DFT results

compound; space group; case; method; remark; activation energy for P-vacancy-mediated diffusion at equilibrium under Mo-rich conditions, referenced to the most stable site [eV]; Q (V_P mechanism, equilibrium, P-rich, from the most stable site) [eV]
MoP; P-6m2; dissolved Co, rich limits set by the pure elements or spontaneous vacancies, ignoring other compounds; optB86b-vdW on r²SCAN geometries; "the same calculation in r2SCAN missed its lab check; this route is in doubt"; 3.75; 7.86